First-principles data

Q: What does DD-r²SCAN give for interstitial B in 4H-SiC [P63mc] (net spin 0 μB at charge +1 and 1 μB at charge 0, in a metastable form at charge +1) (remark: one charge is never the lowest (negative U); such values missed their lab check)?
A: The E_rel (q = +1, from the q = 0 geometry) is 0.55 eV, the electron–phonon coupling strength (Huang–Rhys factor) in charge state +1, from the geometry of charge state 0 is 9.2, the effective mode energy in charge state +1, one-dimensional +1/0 configuration coordinate is 54 meV, the E_rel (q = 0, from the q = +1 geometry) is 0.44 eV, the electron–phonon coupling strength (Huang–Rhys factor) in charge state 0, from the geometry of charge state +1 is 7.6 and the effective mode energy in charge state 0, one-dimensional +1/0 configuration coordinate is 51 meV.